DFT results

Formula, Space group, Method, QP energy gap at the vertex-corrected QSGW level [eV], Eg^dir (QSGW + vertex) [eV]
ordered Mg0.5Cd0.5O, #166, QSGW with the vertex, 4.08, 4.63